Calculated properties

Compound & System & Functional & Remark & Work function of the uncoated surface [eV] \\
\hline
clean Rh(111) single-crystal surface & ordered monolayer of the alkyne C10H18 (R-C≡CH → RCC* + ½ H2, R = octyl), 4.02 molecules per nm², 1 per cell & optB88-vdW on rev-vdW-DF2 geometries & not checked against measurements; noisy by about 0.05 eV & 5.45 \\
bare Al(111) & ordered monolayer of the thiol C18H38S (R-SH → RS* + ½ H2, R = octadecyl), 4.84 molecules per nm², 1 per cell & BEEF-vdW on rev-vdW-DF2 geometries & not checked against measurements & 4.32 \\
bare Ir(111) & ordered monolayer of the carboxylic acid C12H22O2 (R-COOH → RCOO* + ½ H2, R = undec-10-enyl), 5.24 molecules per nm², 1 per cell & rev-vdW-DF2 & not checked against measurements & 5.79 \\
clean Ni(111) single-crystal surface & ordered monolayer of the phosphonic acid C11H23O3P (R-PO(OH)2 → RPO3H* + ½ H2, R = undec-10-enyl), 3.85 molecules per nm², 1 per cell & optB88-vdW on rev-vdW-DF2 geometries & not checked against measurements; noisy by about 0.05 eV & 5.39 \\